Computed values

Formula	Space group	Case	Functional	Remark	Surface energy [J/m²]
Zn3SeTe2	P6_3mc	(10-10) surface plane, 3.6 Å thick layer	DFT-LDA	doubtful: it includes the strain energy of another functional's geometry	0.42
Sc3NiAl3Si2	P-62m	(10-10) surface plane, 22.7 Å thick layer	DFT-LDA	doubtful: it includes the strain energy of another functional's geometry	1.65
Ni2CuAl	I4/mmm	(100) surface plane, 7.4 Å thick layer	DFT (PBEsol)	-	2.32
Zr3N2	R3m	(11-20) surface plane, 4.8 Å thick layer	DFT-LDA	doubtful: it includes the strain energy of another functional's geometry	2.45